Formula, Space group, Theory, Energy separation between the two highest valence bands [eV]
BaCu4S3, Pnma, r2SCAN meta-GGA, 0.00
Tl3La2ScS6, C2/m, r²SCAN+rVV10, 1.03
tetragonal PtCOCl2, P42/m, r²SCAN+rVV10, 0.08
monoclinic Nd(S2O7)(HSO4), P21/c, r2SCAN meta-GGA, 0.00
triclinic C7H5Br2NO2, P-1, r²SCAN+rVV10, 0.00
Cs2K2ZnBi2, R-3m, r²SCAN+rVV10, 0.17
orthorhombic NaInOS, Pmc21, r2SCAN meta-GGA, 0.00
Pd(PO4)(OH), P-1, r2SCAN meta-GGA, 0.29
SrS2, C2/c, r²SCAN+rVV10, 0.22
AsSeCl, P21/c, r²SCAN+rVV10, 0.53
rhombohedral CsTlO2, R-3m, r2SCAN meta-GGA, 0.00
monoclinic Cu2CdSiSeS3, Cm, r2SCAN meta-GGA, 0.00
monoclinic C10H24Cl2GeP2, C2/c, r²SCAN+rVV10, 0.00
trigonal CsCdIrBr6, P312, r²SCAN+rVV10, 0.00
rhombohedral NaTlPb2Cl6, R3, r²SCAN+rVV10, 0.40
C12H8O2N4, C2/m, r²SCAN+rVV10, 0.35
monoclinic magnesium pyrovanadate, C2/m, r2SCAN meta-GGA, 0.11
triclinic C22H28N2O4, P-1, r²SCAN+rVV10, 0.00
monoclinic C7H8O5, C2/c, r²SCAN+rVV10, 0.00
monoclinic Tl3BS4, C2, r²SCAN+rVV10, 0.21
monoclinic SrSn2Br6·5H2O, C2/c, r²SCAN+rVV10, 0.00
monoclinic Sr2Mg2P3, C2/m, r2SCAN meta-GGA, 0.49
orthorhombic Na2(SH)(SeH), Pmc21, r2SCAN meta-GGA, 0.20
orthorhombic HoAgSe2, P212121, r2SCAN meta-GGA, 0.26